BaCuHfO4 (space group I4mm), at 8 GPa by PET-OMAD-S (machine-learned potential) -> atomic volume 12.5 Å^3/atom
In2O3 (space group P-3m1) by PBE0 -> theoretical band-gap energy 2.65 eV; vs observed: In2O3 (cubic, Ia-3): band gap 2.8 eV
CdTe₅Zn₄ (space group I4̄m2) by B3LYP -> theoretical band-gap energy 1.92 eV
Co₂GeSi (space group P2₁), -0.5% uniaxial strain along [001] by PET-OMat-S (machine-learned potential) -> strain energy 0.195 meV per atom, σ_uniaxial (tensile > 0) -1.111 GPa